{"compound": "Lu2TaNbO8", "space_group": "C2", "system": "1 + 1 superlattice", "method": "DFT-PBEsol", "static εr": 20.7}
{"compound": "Ta-Fe-Zn compound TaFe₄Zn", "space_group": "F-43m, cubic", "method": "MACE-MPA-0 (machine-learned potential)", "ΔHf [eV atom⁻¹]": -0.10}
{"compound": "Ti-Cr compound Ti₅Cr", "space_group": "P-62m, hexagonal", "method": "DFT (r2SCAN)", "theoretical density [g cm⁻³]": 4.756, "average nearest-neighbor distance ⟨dNN⟩ [Å]": 2.852, "lattice constant a [Å]": 5.034, "unit-cell edge length c [Å]": 4.636, "average nearest-neighbor distance around Cr (CN = 12) [Å]": 2.874}
{"compound": "Ta-Ti-Ru compound TaTiRu₂", "space_group": "Pccm, orthorhombic", "system": "2 + 2 superlattice", "method": "DFT-PBEsol", "electronic density of states near the Fermi level (within about 0.4 eV) [states/eV per atom]": 0.740}